First-principles data

AsCd2I (space group I-42d, tetragonal) | PET-OMAD-S (machine-learned potential) (remark: without LO-TO splitting) | highest-frequency Γ mode without LO–TO splitting 244 cm^-1
GaAlP2 (space group P-4m2), -0.8% biaxial strain in the (110) plane | GGA-PBEsol (remark: without LO-TO splitting) | highest-frequency Γ mode without LO–TO splitting 454 cm^-1